GaAl5N3As3 [P3m1, trigonal]
functional: PBEsol
lowest optical phonon at the zone centre (negative if imaginary): 43.70 cm⁻¹

Sc4NO3 [Pm-3m, cubic]
functional: r2SCAN
resistivity at 300 K: 16.8 μΩ cm